compound	symmetry	case	measured	theory	remark	formation energy per atom [eV atom⁻¹]
SnGe4Si	P3m1, no. 156	-	-	PET-OMat-S (machine-learned potential)	-	0.06
GaGe	P63mc	-	-	MS2	doubtful: it includes the strain energy of another functional's geometry	0.20
AgCu2Al3	P4/mmm, no. 123	-	-	revPBE	doubtful: it includes the strain energy of another functional's geometry	-0.08
AlIn2N3	P-6m2	-	-	LDA	doubtful: it includes the strain energy of another functional's geometry	-0.13
AgBiTeCl2	Cmcm, no. 63	-	-	LDA	doubtful: it includes the strain energy of another functional's geometry	-0.57
W2PtS6	P3m1	-	-	PBE+D3(BJ)	-	-0.55
CoNbS4	P-6m2	-	-	PET-OMat-S (machine-learned potential)	doubtful: it includes the strain energy of another functional's geometry	-0.57
KAuTe5	Ibam, no. 72	-	-	LDA	doubtful: it relaxed to a cell whose proportions differ from the given one's by over 8%	-0.16
TiCoZn2	P4/mmm	-	-	SevenNet-0 (machine-learned potential)	-	-0.16
ZrTa2C2Si	P-3m1, no. 164	-	-	MACE-MPA-0 (machine-learned potential)	-	-0.58
CrTiZrN3	P3m1, no. 156	-	-	r²SCAN	doubtful: it includes the strain energy of another functional's geometry	-1.53
wurtzite zinc selenide	-	-	ZnSe (F-43m): formation enthalpy = -164.54 kJ/mol (298 K)	revPBE+D3(BJ)	-	-0.63
NiAs-type cobalt arsenide	-	-	CoAs (Pnma): formation enthalpy = -56.9 kJ/mol	AM05	-	-0.24
Au2Ag3Cu3	P4mm	-	-	PBEsol	-	-0.02
CuCo	P-6m2, no. 187	-	-	PBE	-	0.15
ordered GeZr0.5Hf0.5O3	Amm2, no. 38	-	-	PBE	-	-2.39
Ba2SbTaO6	P4/mmm, no. 123	-	-	PBE	-	-2.47
ordered In0.4Ga0.6N	R3m, no. 160	-	-	SevenNet-l3i5+D3(BJ) (machine-learned potential)	-	-0.30
Sb3B5N8	P3m1, no. 156	-	-	LDA	doubtful: it includes the strain energy of another functional's geometry	-0.01
TiFePdSi2	I-4m2, no. 119	-	-	PET-OMat-S (machine-learned potential)	-	-0.46
Ba3ZrSn2O9	P4/mmm	-	-	PBEsol	-	-2.68
PbGeCl4	R-3m, no. 166	-	-	WC	-	-0.93
InGaAl2O6	Cm	-	-	PBEsol+D3(BJ)	doubtful: it includes the strain energy of another functional's geometry	-2.34
BiRuO3	R3c	-	-	PBEsol	-	-0.99
TaMo3	R-3m, no. 166	-	-	MACE-MPA-0 (machine-learned potential)	-	-0.08
ordered PbHf0.5Ti0.5O3	P4/mmm, no. 123	P4/mmm starting geometry	-	TPSS	doubtful: it includes the strain energy of another functional's geometry	-2.48
Ca2SnSb	Amm2, no. 38	-	-	PBE+D3(BJ)	doubtful: it includes the strain energy of another functional's geometry	-0.76
Al3As2Sb	P3m1, no. 156	-	-	PBEsol	-	-0.29
MgZnSe2	Cm	-	-	PBE+D3	-	-0.94
ordered ZrGa1.5Al1.5	I-4m2, no. 119	-	-	PBE	doubtful: it includes the strain energy of another functional's geometry	-0.48
BiAs3Se2Te4	Imm2, no. 44	-	-	PBEsol	-	0.04
PbCdSnTe4	R3m, no. 160	-	-	PBEsol	-	-0.21